DFT results

NH4BeCl3 (P1); r2SCAN+rVV10 shifted to the HSE06 gap; long-wavelength refractive index 1.66; optical dielectric constant 2.75; refractive index at 589 nm 1.68; long-wavelength birefringence 0.017; Δn(589 nm) 0.017; constringence 55
Ca5TiN4F2 (Amm2); r2SCAN shifted to the HSE06 gap; long-wavelength refractive index 2.14; optical dielectric constant 4.58; refractive index at 589 nm 2.24; long-wavelength birefringence 0.010; Δn(589 nm) 0.017; constringence 15
CuCrHfSe4 (Imma); r2SCAN shifted to the HSE06 gap; long-wavelength refractive index 3.38; optical dielectric constant 11.5; refractive index at 589 nm 3.68; long-wavelength birefringence 0.156; Δn(589 nm) 0.415; optical absorption edge at 1 μm⁻¹ (direct transitions only) 0.82 eV
SrMgBiI (R-3m); r2SCAN+rVV10 shifted to the HSE06 gap; long-wavelength refractive index 2.62; optical dielectric constant 6.89; refractive index at 589 nm 3.14; long-wavelength birefringence 0.081; Δn(589 nm) 0.359; optical absorption edge at 1 μm⁻¹ (direct transitions only) 2.03 eV
MgCd4O5 (I-4); r2SCAN shifted to the HSE06 gap; long-wavelength refractive index 2.10; optical dielectric constant 4.40; refractive index at 589 nm 2.24; long-wavelength birefringence 0.005; Δn(589 nm) 0.029; optical absorption edge at 1 μm⁻¹ (direct transitions only) 1.64 eV
manganese carbodiimide (MnCN2) (R-3m); r2SCAN shifted to the HSE06 gap; long-wavelength refractive index 2.15; optical dielectric constant 4.61; refractive index at 589 nm 2.22; long-wavelength birefringence 0.803; Δn(589 nm) 0.896; constringence 20
Ba3MnThS6 (R-3c); r2SCAN+rVV10 shifted to the HSE06 gap; long-wavelength refractive index 2.32; optical dielectric constant 5.36; refractive index at 589 nm 2.43; long-wavelength birefringence 0.095; Δn(589 nm) 0.122; constringence 14
C10H13BiCl2O2 (P-1); r2SCAN+rVV10 shifted to the HSE06 gap; long-wavelength refractive index 1.82; optical dielectric constant 3.32; refractive index at 589 nm 1.87; long-wavelength birefringence 0.113; Δn(589 nm) 0.122; constringence 24
CsKAl2Cl8 (R-3); r2SCAN+rVV10 shifted to the HSE06 gap; long-wavelength refractive index 1.61; optical dielectric constant 2.58; refractive index at 589 nm 1.62; long-wavelength birefringence 0.001; Δn(589 nm) 0.001; constringence 53
CaBeB2O5 (P21/c); r2SCAN shifted to the HSE06 gap; long-wavelength refractive index 1.68; optical dielectric constant 2.82; refractive index at 589 nm 1.69; long-wavelength birefringence 0.020; Δn(589 nm) 0.020; constringence 79
K2TlBiF6 (R3); r2SCAN shifted to the HSE06 gap; long-wavelength refractive index 1.62; optical dielectric constant 2.61; refractive index at 589 nm 1.64; long-wavelength birefringence 0.006; Δn(589 nm) 0.006; constringence 33
Pb3Mn5V2O16 (P-3m1); r2SCAN+U shifted to the HSE06 gap; long-wavelength refractive index 2.52; optical dielectric constant 6.37; refractive index at 589 nm 2.96; long-wavelength birefringence 0.022; Δn(589 nm) 0.090; optical absorption edge at 1 μm⁻¹ (direct transitions only) 1.93 eV
LaTi4(PO4)6 (P1); r2SCAN+U shifted to the HSE06 gap; long-wavelength refractive index 1.86; optical dielectric constant 3.45; refractive index at 589 nm 1.78; long-wavelength birefringence 0.063; Δn(589 nm) 0.096; optical absorption edge at 1 μm⁻¹ (direct transitions only) 1.46 eV
KLaSiSe4 (P21); r2SCAN+rVV10 shifted to the HSE06 gap; long-wavelength refractive index 2.33; optical dielectric constant 5.41; refractive index at 589 nm 2.46; long-wavelength birefringence 0.091; Δn(589 nm) 0.121; constringence 13
ZnIn2Te2Se2 (C2); r2SCAN+rVV10 shifted to the HSE06 gap; long-wavelength refractive index 2.79; optical dielectric constant 7.81; refractive index at 589 nm 3.22; long-wavelength birefringence 0.142; Δn(589 nm) 0.198; optical absorption edge at 1 μm⁻¹ (direct transitions only) 1.72 eV
CsGaTe2 (C2/c); r2SCAN+rVV10 shifted to the HSE06 gap; long-wavelength refractive index 2.42; optical dielectric constant 5.86; refractive index at 589 nm 2.67; long-wavelength birefringence 0.062; Δn(589 nm) 0.142; optical absorption edge at 1 μm⁻¹ (direct transitions only) 2.47 eV
Ti2FeNiSb2 (R3m); r2SCAN shifted to the HSE06 gap; long-wavelength refractive index 4.26; optical dielectric constant 18.2; refractive index at 589 nm 6.69; long-wavelength birefringence 0.015; Δn(589 nm) 0.065; optical absorption edge at 1 μm⁻¹ (direct transitions only) 1.70 eV
PbLu2S4 (Pnma); r2SCAN shifted to the HSE06 gap; long-wavelength refractive index 2.65; optical dielectric constant 7.04; refractive index at 589 nm 2.84; long-wavelength birefringence 0.017; Δn(589 nm) 0.013; constringence 12
Gd5As2O10Cl (C2/m); r2SCAN shifted to the HSE06 gap; long-wavelength refractive index 2.03; optical dielectric constant 4.12; refractive index at 589 nm 2.07; long-wavelength birefringence 0.071; Δn(589 nm) 0.077; constringence 33
Mg3CoBr8 (R-3m); r2SCAN+U+rVV10 shifted to the HSE06 gap; long-wavelength refractive index 1.86; optical dielectric constant 3.47; refractive index at 589 nm 1.90; long-wavelength birefringence 0.033; Δn(589 nm) 0.036; constringence 34
Na3LaP2 (P-3m1); r2SCAN shifted to the HSE06 gap; long-wavelength refractive index 2.85; optical dielectric constant 8.15; refractive index at 589 nm 3.71; long-wavelength birefringence 0.138; Δn(589 nm) 0.230; optical absorption edge at 1 μm⁻¹ (direct transitions only) 2.18 eV
Pm2TbHoN4 (P2/m); r2SCAN shifted to the HSE06 gap; long-wavelength refractive index 3.42; optical dielectric constant 11.7; refractive index at 589 nm 2.79; long-wavelength birefringence 0.031; Δn(589 nm) 0.015; optical absorption edge at 1 μm⁻¹ (direct transitions only) 0.87 eV
TlLaTeSe (R3m); r2SCAN+rVV10 shifted to the HSE06 gap; long-wavelength refractive index 2.80; optical dielectric constant 7.83; refractive index at 589 nm 3.14; long-wavelength birefringence 0.006; Δn(589 nm) 0.004; optical absorption edge at 1 μm⁻¹ (direct transitions only) 2.70 eV
K4CrO5 (I4); r2SCAN shifted to the HSE06 gap; long-wavelength refractive index 1.93; optical dielectric constant 3.71; refractive index at 589 nm 2.05; long-wavelength birefringence 0.227; Δn(589 nm) 0.317; optical absorption edge at 1 μm⁻¹ (direct transitions only) 3.09 eV